Formula	System	Functional	Remark	Result
bare Mo(110) slab	reaction MoCl5 → MoCl4* + Cl* at a full inhibitor layer of diethyl disulfide (bound by Et2S2 → 2 C2H5S*; 2.6 per nm²), less one molecule per cell,, 1.54 nm² periodic slab model	optB88-vdW//r²SCAN+rVV10	not checked against measurements; the inhibitors move aside, over an unknown barrier	adsorbed-product state energy with respect to the isolated reactants -6.25 eV
gas-phase electron-impact dissociative ionization e + RhF(NH2) → RhF⁺ + NH2 + 2e	-	r²SCAN-D4//ωB97X-D3(BJ)	not checked against measurements; a ground state's spin is unsure	0 K thermochemical limit for the reaction 11.97 eV
aqueous conversion of [Zn(C3H6NO2)(H2O)4]⁺ (octahedral, singlet, ligand bound by 1 amine N and 1 carboxyl O) to [Zn(C3H6NO2)(H2O)5]⁺ (octahedral, singlet, ligand bound by 1 amine N)	balanced by liquid water; ligand, in any protonation state: β-alaninate	PBE0-D3(BJ)/SMD//B3LYP-D4 with no outer waters	not checked against measurements	Gibbs energy change under standard-state conditions at 25 °C 27.2 kJ/mol
a-SiO2 with a low mass density	one CO2 molecule, saddle point at a single cell's diffusion bottleneck, whose center is 3.01 Å from the closest atom of the guest-free glass, closest contact d(C–O) = 3.00 Å	r²SCAN+rVV10	the glass is a bond-switching model; what the saddle joins is unconfirmed; a lower path may be missing; the top is approximate, as no saddle converged	harmonic wavenumber ν̃ of the highest-frequency guest mode in a rigid glass matrix 2410 cm-1; 2nd highest harmonic frequency of the guest (host atoms fixed) 1350 cm-1; 3rd highest guest harmonic frequency in the frozen-host approximation 650 cm-1; 4th highest harmonic normal-mode frequency of the gas species with the glass network fixed 640 cm-1; 5th highest harmonic normal-mode frequency of the gas species with the glass network fixed 80 cm-1; 6th highest harmonic normal-mode frequency of the gas species with the glass network fixed 70 cm-1